First-principles data

When Ta3NaS6 (R32, No. 155) is calculated with r²SCAN+rVV10, the E_form is -1.33 eV per atom.
When AlLi4H3O2 (R-3m, No. 166) is calculated with r²SCAN+D4, the E_form is -1.48 eV per atom.
We ran r²SCAN+rVV10 on rocksaline WMgN2 and found that its E_form is -1.14 eV per atom.
We ran r²SCAN+rVV10 on SnSrGeSe3S (Ama2, No. 40) and found that its E_form is -0.99 eV per atom.
When Li2S (Fm-3m) is measured, the formation enthalpy is -446.6 kJ/mol (298 K). We ran hybrid DFT (HSE06) on antifluorite Li2S (Fm-3m) and found that its E_form is -1.46 eV per atom.
When Bi2SnAgCs4 (Pma2, No. 28) is calculated with r²SCAN+rVV10, the E_form is -0.42 eV per atom.
When TlSrSb (Pnma, No. 62) is calculated with r²SCAN+rVV10, the E_form is -0.74 eV per atom.
When ordered Cs0.5Li0.5Cl (P4/nmm, No. 129) is calculated with r²SCAN+rVV10, the E_form is -2.23 eV per atom.